DFT results

## OH-terminated α-cristobalite SiO₂(101), 4.9 single SiOH/nm², reaction O-Ti(C5Me5)(OMe)2* + O3 → O-Ti(OMe)2(C5Me5O3)* (oxidant's insertion; following O-H* + Ti(C5Me5)(OMe)3 → O-Ti(C5Me5)(OMe)2* + MeOH; the grafted Ti is bonded to one O of the surface), periodic surface cell, 1.63 nm²
r2SCAN+rVV10 results
remark: not checked against measurements
adsorption energy before reaction (negative if bound): -0.44 eV
reaction energy (from the separated reactants to the product): -0.97 eV

## H-terminated Si(111) with one H per top-layer Si atom, etch step (*Si)2SiBr2 + Br2(g) → (*Si)SiBr3 + *SiBr (Br2 breaking the Si-Si back bond; once the site has reacted with 1 HBr), 1.15 nm^2 surface supercell
rev-vdW-DF2//r2SCAN+rVV10 results
remark: not checked against measurements
adsorption energy before reaction (negative if bound): -0.42 eV

## β-Si₃N₄(0001) passivated by 6.0 NH₂ and 6.0 NH per nm², etch step (*N)2(*NH)Si(NH2) + HI(g) → (*N)2(*NH)SiI + NH3(g) (HI replacing NH2), 1.50 nm^2 surface supercell
HSE06-D3(BJ)//r2SCAN+rVV10 results
remark: not checked against measurements; a proton is already shared or passed in the adsorbed state
adsorption energy before reaction (negative if bound): -1.38 eV